DFT results

| formula | symmetry | functional | calculated lowest direct bandgap [eV] |
|---|---|---|---|
| Cd2Zn2STe3 | Pmm2, No. 25 | r2SCAN meta-GGA | 1.161 |